r²SCAN molecular dynamics gives the O PKA in HfO2 (hafnium(IV) oxide) (baddeleyite structure, monoclinic angle β = 99°, a < b < c, 0 K, cell size 192 atoms, knock-on atom 3-coordinated by hafnium, initial momentum tilted about 3° from [010] and 40° from one of its outward bond vectors, recoil axis offset 1.2 Å from the oxygen atom 2.5 Å ahead) a max. KE of any other atom (E_PKA = 11.9 eV) of 1.0 eV, a max. KE of any other atom (E_PKA = 14.3 eV) of 1.5 eV, a max. KE of any other atom (E_PKA = 17.2 eV) of 2.4 eV, a max. KE of any other atom (E_PKA = 20.6 eV) of 3.2 eV, a max. KE of any other atom (E_PKA = 22.6 eV) of 4.8 eV and a max. KE of any other atom (E_PKA = 24.8 eV) of 7.2 eV.